We ran PBEsol on RuNiSi (space group No. 156) and found that its density of states within about 0.4 eV of the Fermi energy is 0.600 states/eV per atom.
When Sn substituting for In in Au5In (space group R32) (1 in 4) is calculated with optB88-vdW (remark: doubtful), the density of states within about 0.4 eV of the Fermi energy is 0.341 states/eV per atom.
When vanadium incorporated on the Ga sublattice in InGaO3 II (1 in 6) is calculated with r2SCAN0 (remark: doubtful), the calculated largest E_g near the Fermi energy is 3.135 eV. In experiments on undoped InGaO3 (β-Ga2O3 type, C2/m), the band gap is 3.3 eV (approximate).
We ran PBEsol on the (100) surface of TmFe2Si2 (space group I4/mmm) (3.9 Å film) and found that its surface energy per unit area is 2.1 J/m2.
When VW3 (space group No. 225) is calculated with LDA, the density of states within about 0.2 eV of the Fermi energy is 0.414 states/eV per atom and the average electron speed at the Fermi level is 7.346 10⁵ m/s.
We ran r2SCAN+D3(BJ) on Sb incorporated on the Se sublattice (site 1 of 2) in Cd2HgSeTe2 (space group No. 156) (1 in 6) and found that its energy of substitution is 2.1 eV.
When a neutral missing Zn atom (site 3 of 4) in HgZn2Te3 (space group No. 6) (24-atom cell, from the pure elements) is calculated with r2SCAN+D3(BJ)-ATM+SOC, the E_f is 2.0 eV.
We ran PBEsol on a neutral missing Au atom (site 3 of 3) in La2Au4AgGe3 (space group No. 115) (30-atom cell) and found that its density of states within about 0.4 eV of the Fermi energy is 0.444 states/eV per atom.
When Cs2SnBr3ClI2 (space group No. 42) is calculated with PBEsol, the electron band mass is 0.30 m₀.
When a neutral S interstitial in Cd3Zn4S7 (space group Cm) (28-atom cell, from the pure elements) is calculated with r2SCAN+D3(BJ)-ATM, the E_f is 1.5 eV.
We ran vdW-DF2 on the (0001) surface of Fe7Co2 (space group P-3m1) (14.6 Å film) and found that its net magnetization is 2.4 μB per atom.
When ZrCoNiZn (space group No. 216) is calculated with OFR2, the density of states within about 0.2 eV of the Fermi energy is 0.842 states/eV per atom and the average electron speed at the Fermi level is 3.082 10⁵ m/s.
When BeAg2SnTe4 (space group No. 121) is calculated with PET-MAD-S 1.6 (machine-learned potential), the C44 is 24.83 GPa, the polycrystalline Poisson's ratio ν (Hill average) is 0.324, the polycrystalline longitudinal sound velocity is 3.400 km s⁻¹, the polycrystalline shear wave velocity is 1.736 km s⁻¹ and the Debye temperature Θ_D from the average sound velocity is 185.5 K.
When H substituting for Li in ferroelectric LiNbO3 (space group R3c) (1 in 14) is calculated with HSE06 (remark: doubtful: it includes the strain energy of another functional's geometry), the energy of substitution is 2.3 eV.
When Pd incorporated on the Cu sublattice in T′-lanthanum cuprate (1 in 5) is calculated with r²SCAN, the density of states within about 0.4 eV of the Fermi energy is 0.169 states/eV per atom.
When Na incorporated on the Al sublattice in B8 aluminum arsenide (1 in 18) is calculated with HSE06, the density of states within about 0.4 eV of the Fermi energy is 0.276 states/eV per atom.
We ran HSE06@PBE on the (110) surface of anatase-type ZrO2 (space group I41/amd) (7.1 Å film) and found that its calculated electronic band gap is 5.2 eV. When ZrO2 (phase not stated) is measured, the band gap is 5.8 eV (gate oxide).
We ran r2SCAN+SOC on As incorporated on the Ge sublattice in TiRuGe (space group No. 62) (1 in 8) and found that its density of states within about 0.4 eV of the Fermi energy is 0.488 states/eV per atom.
When C incorporated on the Ga sublattice (site 2 of 2) in beta-gallium(III) selenide (space group No. 9) (1 in 12) is calculated with HSE06, the calculated largest E_g near the Fermi energy is 1.568 eV, the calculated HOMO-LUMO energy gap ΔE_HL is 1.568 eV, the total spin magnetic moment of the cell is 1 μ_B and the largest local magnetic moment (spin contribution) is 0.484 μ_B. When undoped Ga2Se3 (β, Cc) is measured, the band gap is 2.04 eV (77 K, indirect, electroabsorption).
We ran r2SCAN+D4 on the (10-10) surface of MgCd3Zn2S6 (space group P31m) (12.0 Å film) and found that its E_vac − E_VBM is 6.4 eV.
We ran r²SCAN on Sn incorporated on the In sublattice in Hf3Rh2In3 (space group No. 157) (1 in 18) and found that its energy of substitution is -0.1 eV.
We ran LDA on the (100) surface of K2S3 (space group Cmc21) (14.3 Å film) (remark: doubtful: it includes the strain energy of another functional's geometry) and found that its surface energy per unit area is 0.3 J/m2.
We ran r²SCAN on Nb2Mo3 (space group No. 166) and found that its cell length a is 4.525 Å and its unit-cell parameter c is 13.96 Å.
When TaNb2Si6 (space group No. 21) is calculated with r²SCAN, the density of states within about 0.4 eV of the Fermi energy is 0.288 states/eV per atom, the polycrystalline shear modulus in the Voigt-Reuss-Hill approximation is 152.5 GPa, the E_Hill is 360.2 GPa, the polycrystalline Poisson's ratio ν (Hill average) is 0.181, the polycrystalline longitudinal sound velocity is 7.584 km s⁻¹ and the polycrystalline shear wave velocity is 4.732 km s⁻¹.